DFT results

## CeNa₂Cl₆ [R3̄]
r2SCAN+rVV10 results
nearest neighbours (Ce–Cl): 2.63 Å
nearest neighbours (Na–Cl): 2.79 Å

## VAs [Cmcm]
DFT-r2SCAN results
electrons per atom (filled shells, V 3d): 3.9
band centre from the Fermi level (filled shells, V 3d): -1.93 eV
electrons per atom (filled shells, As 4s): 1.6
band centre from the Fermi level (filled shells, As 4s): -11.46 eV
electrons per atom (filled shells, As 4p): 3.8
band centre from the Fermi level (filled shells, As 4p): -3.60 eV

## VFr₂Se₃ [Cmcm]
r2SCAN+rVV10 results
magnetic moment: 0.17 μB per atom

## Sc6C2O2N [C2/m]
DFT-r2SCAN results
colour CIELAB (L*): 62
colour CIELAB (a*): -2
colour CIELAB (b*): 0.00
colour CIELAB (C*): 2

## GaMg₂CuS₄ [I4̄2m]
DFT-r2SCAN results
electron density of states mass: 0.25 m_e
effective density of conduction states at 300 K: 3.1e+18 per cm³
distance to the next conduction band: 0.66 eV
hole mass: 3.7 m_e
hole density of states mass: 4.4 m_e
effective density of valence states at 300 K: 2.3e+20 per cm³

## CuRb₃F₅ [P4/mbm]
DFT-HSE06 results
calculated band gap: 5.23 eV

## CH2N4O [P41212]
r2SCAN+rVV10 results
bulk over shear modulus: 2.20
longitudinal sound speed: 3.62 km/s
transverse sound speed: 1.93 km/s
mean sound speed: 2.15 km/s
Debye temperature: 299 K
minimum lattice thermal conductivity: 0.90 W/(m K)

## Co₂LiCs₃Br₈ [P3̄m1]
r2SCAN+U+rVV10 results
electron effective mass: 22.00 electron masses

## Rb2TlAg2Br7 [I4/mmm]
r2SCAN+rVV10 results
colour CIELAB (L*): 27
colour CIELAB (a*): 33
colour CIELAB (b*): 6
colour CIELAB (C*): 33

## Sc2IrIn8 [P4/mmm]
DFT-r2SCAN results
states at Fermi level with spin-orbit coupling: 0.37 per eV per atom

## Mg₁₆CaBa₂ [R3m]
DFT-r2SCAN results
mean Bader charge (Ba): 1.05 e
mean Bader charge (Ca): 1.19 e
mean Bader charge (Mg): -0.21 e

## DyHoCF2 [P3m1]
DFT-r2SCAN results
formation energy: -2.74 eV per atom

## CdK₂CsBr₅ [I4/mcm]
r2SCAN+rVV10 results
energy above hull: 24 meV/atom
cohesive energy: 2.95 eV/atom
density: 3.91 g/cm³

## liberite (BeLi₂SiO₄)
DFT-HSE06 results
calculated band gap: 8.04 eV

## NiLa₂Ca [Cmcm]
DFT-r2SCAN results
colour CIELAB (L*): 80
colour CIELAB (a*): -1
colour CIELAB (b*): 5
colour CIELAB (C*): 6

## Ni₉La₂Si [Cmmm]
DFT-r2SCAN results
mean Bader charge (La): 1.43 e
mean Bader charge (Ni): -0.32 e
mean Bader charge (Si): -0.01 e

## VW4Mo2 [P-1]
DFT-r2SCAN results
elastic constant (C45): -11.3 GPa
elastic constant (C46): -18.1 GPa
elastic constant (C56): -0.9 GPa

## InAg₅ [Cmmm]
DFT-r2SCAN results
mean interband ε2 from 800 to 2500 nm: 22

## AlCu₂Sr [R3m]
DFT-r2SCAN results
daylight through a 10 nm film: 50 %
width of hyperbolic range: 0.00 eV
mean interband ε2 from 800 to 2500 nm: 27

## AlScBi₂O₆ [P2₁/c]
r2SCAN shifted to the HSE06 gap results
onset of direct absorption at 1 per μm: 3.87 eV
calculated onset above band gap: 0.14 eV
onset of direct absorption at 10 per μm: 4.18 eV
direct absorption at 589 nm: 0.00 per μm
efficiency of an ideal solar cell 0.5 μm thick by direct absorption: 0.1 %

## Cu₂TlBr₂Cl [Cmcm]
r2SCAN+rVV10 results
band centre from the valence band top (filled shells, Br 4p): -3.43 eV
electrons per atom (filled shells, Cl 3p): 5.5
band centre from the valence band top (filled shells, Cl 3p): -4.61 eV

## C₄H₈N₆O₂ [P2₁/c]
r2SCAN+rVV10 results
electron mass (along a): 2.9 m_e
electron mass (along b): 39 m_e

## Pd7Bi [Fm-3m]
DFT-r2SCAN results
formation energy: -0.14 eV per atom

## Al₂LaSr₂O₇ [I4/mmm]
DFT-r2SCAN results
magnetic moment: 0.08 μB per atom

## GaWHf [Pmmn]
DFT-r2SCAN results
unscreened plasma energy of free electrons: 4.49 eV
least unscreened plasma energy over polarisations: 3.38 eV
lowest plasmon: 19.14 eV
sunlight absorbed by an opaque piece: 44 %
daylight through a 10 nm film: 24 %
width of hyperbolic range: 0.00 eV

## AlPd₂ScSr [I4̄m2]
DFT-r2SCAN results
elastic constant (C11): 97.4 GPa
elastic constant (C12): 65.8 GPa
elastic constant (C13): 58.7 GPa
elastic constant (C33): 107 GPa
elastic constant (C44): 20.0 GPa
elastic constant (C66): 36.6 GPa

## Ir₂TaGe₂ [Pnnm]
DFT-r2SCAN results
elastic constant (C11): 422 GPa
elastic constant (C12): 156 GPa
elastic constant (C13): 123 GPa
elastic constant (C22): 409 GPa
elastic constant (C23): 129 GPa
elastic constant (C33): 380 GPa

## C₅H₁₁Cl₂N₃ [P2₁]
r2SCAN+rVV10 results
mean Bader charge (C): 0.45 e
mean Bader charge (H): 0.29 e
mean Bader charge (N): -1.29 e
mean Bader charge (Cl): -0.78 e

## BiAg₅S₄ [Pmmn]
r2SCAN + SOC results
valence spin splitting: 0.00 meV
valence spin splitting coefficient α: 0.00 eV Å
conduction spin splitting: 0.00 meV
conduction spin splitting coefficient α: 0.00 eV Å

## Mg₂K₂RbCl₇ [I4/mmm]
r2SCAN+rVV10 results
formation energy: -2.29 eV per atom

## half-Heusler BiCoHf
DFT-r2SCAN results
nearest neighbours (Co–Bi): 2.66 Å
nearest neighbours (Hf–Co): 2.66 Å

## CuHoS₂ [Pnma]
DFT-HSE06 results
remark: 4f levels left out
calculated band gap: 2.63 eV